Calculated properties

We ran DFT-PBEsol on the band of the skeletal bend at N bonded to two C and Si (mixed with the motion of the slab's own bonds; one mode per cell) at the reacting site after the step Si-H* + Hf(NEtMe)4 → Si-NEtMe* + HfH(NEtMe)3 on Si(100)-(2×1)-H phase with all dimers doubly occupied as H–Si–Si–H (1.2 nm² cell) (remark: not checked against measurements; the product may have lower forms; less sure, as it couples to atoms that were held; rough, from few k-points) and found that its in-plane IR intensity per cell (x + y) is 28 km/mol.

We ran r2SCAN+rVV10 on the band of the Si-O stretch of OH bonded to Si (mixed with the motion of the slab's own bonds; the higher in wavenumber of 2 such; one mode per cell) at the reacting site after the step O-H* + Mo(NtBu)2(NMe2)2 → O-Mo(NtBu)2(NMe2)* + HNMe2 on α-cristobalite SiO2(101) with 4.9 single silanols per nm² (1.6 nm² cell) (remark: not checked against measurements; the product may have lower forms) and found that its IR intensity per cell with the field normal to the surface is 69 km/mol.